First-principles data

LDA gives ErPO4 in I41/amd (remark: 4f levels left out) a computed smallest direct gap of 6.29 eV.
DD-r2SCANH predicts that Tb4GaSbS9 in Aea2, No. 41 (at the r²SCAN equilibrium geometry) (remark: 4f levels left out) has a computed smallest direct gap of 3.43 eV. In the lab, it shows a band gap of 2.44 eV (orthorhombic).